{"formula": "C16H14N4O6", "sg": "C2/c, monoclinic", "xc": "hybrid DFT (HSE06)", "calculated band gap [eV]": 2.34}
{"formula": "MnTa2(P2O7)3", "sg": "P21/c", "xc": "hybrid DFT (HSE06)", "calculated band gap [eV]": 2.91}
{"formula": "columbite-type magnesium metavanadate", "sg": "Pbcn, orthorhombic", "xc": "GW (G0W0 from r2SCAN)", "calculated band gap [eV]": 3.63}
{"formula": "BaCuTe2", "sg": "P4/nmm, tetragonal", "xc": "r2SCAN+rVV10", "calculated band gap [eV]": 0.00}
{"formula": "KCePdSe3", "sg": "P21/m", "xc": "hybrid DFT (HSE06)", "calculated band gap [eV]": 0.00}
{"formula": "C8H14O4", "sg": "P21/c, monoclinic", "xc": "r2SCAN+rVV10", "calculated band gap [eV]": 5.67}
{"formula": "Ni12SiAs3", "sg": "P4/mmm, tetragonal", "xc": "DFT (r2SCAN)", "calculated band gap [eV]": 0.00}
{"formula": "Li3Ni4SbO8", "sg": "C2/m, monoclinic", "xc": "hybrid DFT (HSE06)", "calculated band gap [eV]": 3.29}
{"formula": "Cs2Sb2OF10", "sg": "P2/c, monoclinic", "xc": "hybrid DFT (HSE06)", "calculated band gap [eV]": 6.36}
{"formula": "Ca2ZnPb", "sg": "Fm-3m, cubic", "xc": "hybrid DFT (HSE06)", "calculated band gap [eV]": 0.00}
{"formula": "CaCu10Ag", "sg": "Pmmm, orthorhombic", "xc": "DFT (r2SCAN)", "calculated band gap [eV]": 0.00}
{"formula": "MgPbAt4", "sg": "C2/m, monoclinic", "xc": "hybrid DFT (HSE06)", "calculated band gap [eV]": 2.56}
{"formula": "RbUBr4", "sg": "C2/c", "xc": "hybrid DFT (HSE06)", "calculated band gap [eV]": 0.60}
{"formula": "Ba2AgF8", "sg": "Immm", "xc": "hybrid DFT (HSE06)", "calculated band gap [eV]": 3.03}
{"formula": "LaCuTeS", "sg": "P21/c, monoclinic", "xc": "hybrid DFT (HSE06)", "calculated band gap [eV]": 1.06}
{"formula": "MgNi4Ga8", "sg": "I4/mmm, tetragonal", "xc": "DFT (r2SCAN)", "calculated band gap [eV]": 0.00}
{"formula": "Ta2P", "sg": "Pnnm, orthorhombic", "xc": "DFT (r2SCAN)", "calculated band gap [eV]": 0.00}
{"formula": "C7H5Br2NO", "sg": "P212121, orthorhombic", "xc": "hybrid DFT (HSE06)", "calculated band gap [eV]": 4.92}
{"formula": "Ba3Sc2ZrO9", "sg": "P-3m1, trigonal", "xc": "hybrid DFT (HSE06)", "calculated band gap [eV]": 0.00}
{"formula": "La2SiO4(CN2)", "sg": "P21/c, monoclinic", "xc": "hybrid DFT (HSE06)", "calculated band gap [eV]": 5.52}
{"formula": "NaTh2P3", "sg": "Immm", "xc": "hybrid DFT (HSE06)", "calculated band gap [eV]": 0.77}
{"formula": "LaCu4GeP2", "sg": "P4/nmm", "xc": "DFT (r2SCAN)", "calculated band gap [eV]": 0.00}
{"formula": "SrSc4S6", "sg": "Cmcm", "xc": "hybrid DFT (HSE06)", "calculated band gap [eV]": 0.00}
{"formula": "ScHfZn6", "sg": "Amm2, orthorhombic", "xc": "DFT (r2SCAN)", "calculated band gap [eV]": 0.00}
{"formula": "MgCrSnCl6", "sg": "Cc, monoclinic", "xc": "r2SCAN+U+rVV10", "calculated band gap [eV]": 1.50}
{"formula": "Sr4N2ICl", "sg": "R-3m, rhombohedral", "xc": "hybrid DFT (HSE06)", "calculated band gap [eV]": 2.87}
{"formula": "BaCu2Ge", "sg": "Pmmn, orthorhombic", "xc": "hybrid DFT (HSE06)", "calculated band gap [eV]": 0.00}
{"formula": "Ba2CaCuMn2F14", "sg": "C2/c, monoclinic", "xc": "r2SCAN+U", "calculated band gap [eV]": 2.04}
{"formula": "C11H10AuCl4N", "sg": "P-1", "xc": "r2SCAN+rVV10", "calculated band gap [eV]": 1.07}
{"formula": "BaEuCu2Se2F2", "sg": "P4mm", "xc": "hybrid DFT (HSE06)", "calculated band gap [eV]": 2.21}
{"formula": "CaHgF5", "sg": "C2/c, monoclinic", "xc": "hybrid DFT (HSE06)", "calculated band gap [eV]": 1.34}
{"formula": "bikitaite (Li2Al2Si4O11(OH)2·H2O)", "sg": "P1, triclinic", "xc": "DFT (r2SCAN)", "calculated band gap [eV]": 4.93}